monoclinic HfO<sub>2</sub>, C<sub>O</sub>–Sc<sub>Hf</sub> complex, charge +2, spin 1/2, on the O site with 3 Hf at a mean 2.08 Å, about C1 symmetry, nucleus: O with 1 C at 1.37 Å, 1 Hf at 2.17 Å and 1 Sc at 2.24 Å, 1.37 Å from the atom with the most spin
functional: r2SCAN on HSE06 geometries
¹⁷O quadrupole coupling constant: -7.48 MHz
local spin population from Voronoi analysis: 0.120 electrons

monoclinic ZrO<sub>2</sub>, La<sub>Zr</sub>–V<sub>O</sub> complex, charge 0, spin 1/2, on the O site with 3 Zr at a mean 2.09 Å, about C1 symmetry, nucleus: O with 3 Zr at 2.09 to 2.16 Å and 1 La at 3.13 Å, 4.63 Å from the atom with the most spin
functional: r2SCAN on HSE06 geometries
¹⁷O quadrupole coupling constant: -1.33 MHz
local spin population from Voronoi analysis: 0.034 electrons